3C-SiC in F-43m, Hf on C's site, neutral, Hf relaxed off the site, like an interstitial beside a vacancy, 1e20 defects/cm³
functional: HSE06 (partly with r2SCAN force constants) + T-matrix and Boltzmann transport
remark: the same calculation in r2SCAN missed its lab check; from a small supercell, whose images affect the defect strongly
average phonon-defect scattering rate at 2 THz due to force-constant changes only: 0.45 ns⁻¹
average phonon-defect scattering rate at 3 THz due to force-constant changes only: 3.0 ns⁻¹
average phonon-defect scattering rate at 4 THz due to force-constant changes only: 17 ns⁻¹
average phonon-defect scattering rate at 6 THz due to force-constant changes only: 180 ns⁻¹
average phonon-defect scattering rate at 8 THz due to force-constant changes only: 200 ns⁻¹
average phonon-defect scattering rate at 12 THz due to force-constant changes only: 150 ns⁻¹

B4 zinc monoxide, zinc-site molybdenum (Mo_Zn), charge +4, no free-carrier scattering, 1e20 defects/cm³
functional: PBEsol (partly with r2SCAN force constants) + T-matrix and Boltzmann transport
remark: the same calculation in r2SCAN missed its lab check on dopants that give free carriers; the defect's scattering is probably a little low; the change in the bonds probably reaches beyond the atoms calculated; the longest shear waves are probably too slow; rough, as a distortion around the defect is nearly unstable
average phonon-defect scattering rate at 0.5 THz due to force-constant changes only: 0.62 ns⁻¹
average phonon-defect scattering rate at 1 THz due to force-constant changes only: 6.8 ns⁻¹

zinc-blende gallium monoarsenide in F-43m, arsenic-site fluorine (F_As), charge +2, F relaxed off the site, no free-carrier scattering, 1e20 defects/cm³
functional: r2SCAN + T-matrix and Boltzmann transport
remark: this method missed its lab check on dopants that give free carriers; the defect's scattering is probably a little low
average phonon-defect scattering rate at 0.5 THz due to force-constant changes only: 0.19 ns⁻¹
average phonon-defect scattering rate at 1 THz due to force-constant changes only: 4.6 ns⁻¹
average phonon-defect scattering rate at 1.5 THz due to force-constant changes only: 63 ns⁻¹
average phonon-defect scattering rate at 2 THz due to force-constant changes only: 93 ns⁻¹
average phonon-defect scattering rate at 3 THz due to force-constant changes only: 75 ns⁻¹
average phonon-defect scattering rate at 4 THz due to force-constant changes only: 97 ns⁻¹

C (carbon) in Fd-3m, substitutional bismuth (Bi_C), charge +1, no free-carrier scattering, 1e20 defects/cm³
functional: PBEsol (partly with r2SCAN force constants) + T-matrix and Boltzmann transport
remark: the same calculation in r2SCAN missed its lab check on dopants that give free carriers; from a small supercell, whose images affect the defect strongly
average phonon-defect scattering rate at 4 THz due to force-constant changes only: 0.26 ns⁻¹
average phonon-defect scattering rate at 6 THz due to force-constant changes only: 1.4 ns⁻¹
average phonon-defect scattering rate at 8 THz due to force-constant changes only: 5.2 ns⁻¹
average phonon-defect scattering rate at 12 THz due to force-constant changes only: 52 ns⁻¹
average phonon-defect scattering rate at 16 THz due to force-constant changes only: 180 ns⁻¹
average phonon-defect scattering rate at 24 THz due to force-constant changes only: 95 ns⁻¹